First-principles data

rev-vdW-DF2 gives Hf(NH<sub>2</sub>)Cl<sub>4</sub>* → HfCl<sub>4</sub>* + NH<sub>2</sub>* on Hf/N-terminated HfN(100) (remark: the program warned about an electronic state) a Hf-N distance in the transition state (breaking bond) of 2.97 Å, a magnitude of the transition state's imaginary frequency (rigid slab) of 185 cm-1, a net Bader charge on the adsorbate in the transition state of -1.33 e and a zero-point correction to the forward barrier of -0.01 eV.